First-principles data

Formula  Case  Functional  Remark  Shortest Al-Ti distance across the interface [Å]  Shortest Ru-Ti distance across the interface [Å]
the coincidence interface of RuAl(110) with Ti(0001)  matched at 10:18 surface cells, rotated by 5.3°, Ti strained by -2.2% and -4.2%  DFT (r2SCAN)  an idealized interface; the partner is strained, as a thick film wouldn't be  2.73  2.46